First-principles data

1. am-Al2O3 with 7.2 F per nm² of surface, reaction AlI* + F* + SiI4(g) → AlI2* + SiFI3(g) at a top Al atom (originally bonded to 2 O and 2 F), lateral cell area of 1.11 nm²: RPBE//r2SCAN+rVV10 (remark: not checked against measurements; a state may be metastable; one patch of a glass that a learned potential made; the surface is metastable, as it has a lower form) reaction energy of the ligand's uptake -0.02 eV
2. adsorbate-free amorphous HfO2, reaction Hf(CH3COO)3* + CH3COOH(g) → Hf(CH3COO)4* + H* (on O) at a top Hf atom (originally bonded to 5 O), lateral cell area of 1.19 nm²: RPBE//r2SCAN+rVV10 (remark: not checked against measurements; a state may be metastable; crowded by its periodic images; one patch of a glass that a learned potential made) reaction energy of the ligand's uptake -0.43 eV
3. fluorinated β-Ga2O3 (010) surface with an F coverage of 11.6 nm⁻², reaction Ga(OiPr)2* + F* + iPrOH(g) → Ga(OiPr)3* + HF(g) at a top Ga atom (originally bonded to 3 F and 2 O), lateral cell area of 1.37 nm²: HSE06-D3(BJ)//r2SCAN+rVV10 (remark: not checked against measurements; a state may be metastable; the surface is metastable, as it has a lower form) reaction energy of the ligand's uptake 0.47 eV
4. α-AlF3, (11-20) surface, reaction Al* + F* + HCl(g) → AlCl* + HF(g) at a top Al atom (originally bonded to 5 F), lateral cell area of 1.39 nm²: HSE06-D3(BJ)//r2SCAN+rVV10 (remark: not checked against measurements) reaction energy of the ligand's uptake 0.18 eV